DFT results

With transition-state theory on r2SCAN+rVV10, we obtain for a single Co adatom at an A step (with a square microfacet) of Ir(111) (remark: this method missed its lab check on barriers) a rate constant k(25 °C) per path for terrace hops of 1.7e+09 s⁻¹, a rate constant k(100 °C) per path for terrace hops of 7.3e+09 s⁻¹, a rate constant k(250 °C) per path for terrace hops of 3.8e+10 s⁻¹ and a rate constant k(400 °C) per path for terrace hops of 9.6e+10 s⁻¹.